Task: estimate the optB88-vdW//rev-vdW-DF2 result for the H₂ adsorbate on the Ir(211) slab with a pre-existing adlayer of 2.2 Cp rings/nm² (1.82 nm² cell) (remark: the same calculation in rev-vdW-DF2 missed its lab check on clean surfaces; it may split as it lands).
Answer: chemisorption or physisorption energy (negative if bound) -0.15 eV

Task: estimate the r²SCAN with semicore states result for a Ga atom (bonded to 4 O at 1.84 to 1.90 Å) in amorphous In-Ga-Zn oxide (In:Ga:Zn = 1:3:6) (defect-free, quenched sample 8) (remark: such values missed their lab check; a learned potential made the glass).
Answer: C_Q(⁷¹Ga) 22.9 MHz

Task: estimate the vdW-DF2 result for XeF2 adsorbed on bare Al(111) (coverage 0.91 per nm², reacted: split into Xe (unbound) and 2 × F (on Al), 2 Xe-F bonds opened).
Answer: shortest bond from adsorbate F to surface Al 1.70 angstrom

Task: estimate the r²SCAN on r²SCAN+rVV10 geometries result for a C atom (in C2H5Zn; bonded to 2 H, C and Zn) of reacted ZnEt2 (split into C2H5Zn (on Ta) and C2H5 (on Ta)) on Ta(110) (clean surface) (coverage 0.81 per nm²) (remark: other products may be lower; a charge-transfer final state, so the main line may lie higher).
Answer: Bader atomic charge q(C) in the core-hole final state, hole charge counted -1.13 e and number of electrons gained by the adsorbate on core-hole formation from Bader analysis, which overestimates the charge transfer 0.68

Task: estimate the GGA-PBEsol result for (Li, Si)-codoped GaN in the rocksalt structure (2.08% and 4.17% of cation sites, respectively) (stress-free, one quasi-random Ga45Si2LiN48 cell) (remark: the same calculation in HSE06 missed its lab check).
Answer: calculated E_gap (counting any defect levels) 0.55 eV

Task: estimate the RPBE//rev-vdW-DF2 result for *CHC(O)CHC(O)O + *O → *CC(O)CHC(O)O + *OH on Pt(111).
Answer: activation barrier with respect to the separately adsorbed reactants 1.46 eV

Q: What does RPBE ΔSCF on r²SCAN+rVV10 geometries give for a surface Ni atom (bonded to 5 Si, and to I of the adsorbate; 0.1 Å above the adsorbate-free surface's top heavy atom) beside reacted TiI4 (split into I2Ti (on Ni and Si), I (on Si) and I (on Ni)) on clean (010)-oriented NiSi surface (Pnma convention, b shorter than a and c) (coverage 0.89 per nm²) (remark: its lab check passed, but had no case like this; the thin slab distorts; the surface is metastable, as it has a lower form; other products may be lower)?
A: The ΔBE(Ni 2p3/2) vs. the substrate peak is -0.87 eV.

Q: What does r²SCAN give for a Zn atom (with a share of the trapped electrons; neighbours O at 2.04, 2.05 and 2.11 Å; nearest metal Zn at 2.58 Å; 1.67 Å from the defect) at an O vacancy (charge 0; the missing O was bonded to 3 Zn; nearest metals Zn at 1.6 Å, Zn at 1.7 Å, Zn at 2.1 Å, Zn at 3.0 Å and Zn at 3.0 Å) in amorphous oxide with a metal composition of In:Ga:Zn = 1:1:4 (remark: a learned potential made the glass)?
A: The increase in s-electron count within the atomic sphere relative to the same atom without the defect is 0.06.